{"compound": "Al8Nb", "space_group": "I4/mmm", "method": "LDA+SOC", "density of states within about 0.2 eV of the Fermi energy [states/eV per atom]": 0.578}
{"compound": "Ge2La2Lu2O", "space_group": "I4/mmm", "method": "r²SCAN", "density of states within about 0.2 eV of the Fermi energy [states/eV per atom]": 0.944, "G_H [GPa]": 47.17, "E_VRH [GPa]": 118.7, "second-order elastic constant C11 [GPa]": 168.7, "second-order elastic constant C12 [GPa]": 57.91, "second-order elastic constant C13 [GPa]": 36.67}
{"compound": "Ir4AgCu", "space_group": "Amm2", "method": "vdW-DF-C09", "density of states within about 0.2 eV of the Fermi energy [states/eV per atom]": 1.232}
{"compound": "Mn3Al2Si", "space_group": "Cmmm", "method": "r²SCAN", "remark": "doubtful: it relaxed to a cell whose proportions differ from the given one's by over 8%", "density of states within about 0.2 eV of the Fermi energy [states/eV per atom]": 0.419, "spin polarisation near the Fermi level [%]": -33.14, "highest spin magnetic moment among all atomic sites [Bohr magnetons]": 2.658, "orbital contribution to the magnetic moment of the most magnetic element [Bohr magnetons]": 0.017}
{"compound": "MoSi4Ta2Ti", "space_group": "Pmm2", "system": "uniaxial [010] strain of +1%", "method": "PBEsol", "density of states within about 0.2 eV of the Fermi energy [states/eV per atom]": 0.441, "strain energy [meV per atom]": 0.876, "σ_uniaxial (tensile > 0) [GPa]": 2.087}
{"compound": "Cd3In", "space_group": "Pm-3m", "system": "ε_biax = +2.4% in the (001) plane, all other strains zero", "method": "PBEsol", "density of states within about 0.2 eV of the Fermi energy [states/eV per atom]": 0.362, "average electron speed at the Fermi level [10⁵ m/s]": 13.71, "strain energy [meV per atom]": 7.354, "mean biaxial stress (tension positive) [GPa]": 2.566}
{"compound": "Cu2Ga4VZr", "space_group": "P4mm", "method": "HSE12s", "density of states within about 0.2 eV of the Fermi energy [states/eV per atom]": 0.398}
{"compound": "Cl3W", "space_group": "Pm-3m", "method": "BEEF-vdW", "remark": "doubtful: a missing or small moment may come from starting with too little spin, or none", "density of states within about 0.2 eV of the Fermi energy [states/eV per atom]": 1.123, "average electron speed at the Fermi level [10⁵ m/s]": 3.851}
{"compound": "ClMgO6Tl", "space_group": "P312", "method": "r²SCAN", "density of states within about 0.2 eV of the Fermi energy [states/eV per atom]": 0.455, "G_H [GPa]": 37.33, "E_VRH [GPa]": 101.9, "second-order elastic constant C11 [GPa]": 236.3, "second-order elastic constant C12 [GPa]": 115.0, "second-order elastic constant C13 [GPa]": 63.34}
{"compound": "CdSeSnTe", "space_group": "Amm2", "method": "r2SCAN+rVV10", "density of states within about 0.2 eV of the Fermi energy [states/eV per atom]": 0.305, "average electron speed at the Fermi level [10⁵ m/s]": 6.826}
{"compound": "AuZn", "space_group": "P4/mmm", "system": "with the lattice vectors of TaAu", "method": "r²SCAN", "density of states within about 0.2 eV of the Fermi energy [states/eV per atom]": 0.288, "average electron speed at the Fermi level [10⁵ m/s]": 12.37, "G_H [GPa]": 9.73, "E_VRH [GPa]": 27.94, "second-order elastic constant C11 [GPa]": 120.0, "second-order elastic constant C12 [GPa]": 60.92}
{"compound": "Ag3PSe4", "space_group": "P-43m", "method": "PBEsol", "density of states within about 0.2 eV of the Fermi energy [states/eV per atom]": 0.191, "G_H [GPa]": 11.21, "E_VRH [GPa]": 31.59, "second-order elastic constant C11 [GPa]": 66.32, "second-order elastic constant C12 [GPa]": 53.19, "second-order elastic constant C44 [GPa]": 16.05}